Calculated properties

Compound  Symmetry  Case  Method  Remark  E_f [eV]
Al2AsPO8  I-4  neutral O vacancy (site 4 of 4), 24-atom cell, from the pure elements  RPBE  doubtful: it includes the strain energy of another functional's geometry  2.62
Heusler Co2MnSi  Fm-3m  neutral manganese vacancy defect, 32-atom supercell, elemental reference states  DFT-LDA  -  0.72
ordered Sb2Se1.5Te1.5  P-1  neutral antimony vacancy defect (site 1 of 2), 30-atom supercell, elemental reference states  PBE+D3(BJ)  -  1.55
NbS3SeW  P3m1  neutral sulfur vacancy defect (site 3 of 3), referenced to the elemental phases, 24 atoms per supercell, biaxial ε∥ = +2% in (0001)  PBE+D3(BJ)  -  4.10